First-principles data

Crystal & Symmetry & System & Functional & Remark & Result \\
\hline
MgO & Fm-3m & vacancy of Mg, charge +2, spin 2, about D4h symmetry, nucleus: Mg with 6 O at 2.00 to 2.25 Å, 2.25 Å from the atom with the most spin, mean of 4 alike & HSE & HSE06, which gave the structure, may spread the hole too far; the isotropic part lacks core polarization & ²⁵Mg HFC principal component Aii (smallest in magnitude) 1.05 MHz; intermediate-magnitude principal value of the ²⁵Mg hyperfine tensor 1.64 MHz; magnesium-25 hyperfine interaction along the principal axis of strongest coupling 1.65 MHz \\
amorphous SiO2 with 4.1 OH/nm² & - & reaction O-H* + MoO2Br2 → O-MoO2Br* + HBr at a full inhibitor layer of (dimethylamino)trimethylsilane (bound by SiMe3(NMe2) + H* → SiC3H9* + C2H7N; 2.8 per nm²), less one molecule per cell,, 1.45 nm² cell & HSE06-D3(BJ)//r²SCAN+rVV10 & not checked against measurements; one patch of a glass that a learned potential made; the slab has a lower form & ΔETS (vs. separated reactants) 0.19 eV; activation barrier relative to the adsorbed state 0.91 eV; TS energy on the inhibited surface relative to that on the uninhibited surface, each at its best site 0.25 eV; reaction energy to the adsorbed products, relative to the separated reactants -0.31 eV; overall energy change of reaction from isolated reactants to isolated products 0.10 eV \\
*SiF2CH3 → *CH3 + *SiF2 on the Si-terminated (10-12) facet of NbSi2 & - & - & RPBE//rev-vdW-DF2 & not checked against measurements & energy change of the surface reaction, each species adsorbed on its own 0.14 eV \\
Al2O3 on gallium-terminated (001) GaAs & - & O atom (bonded to 4 Al at 1.88 to 2.19 Å; 3.4 Å into the amorphous Al2O3 from the interface) in a stack & HSE06 ΔSCF & atoms' shifts narrowly missed their lab check; one small model of the interface & O 1s XPS peak shift towards higher binding energy from the average position inside the amorphous Al2O3 0.01 eV \\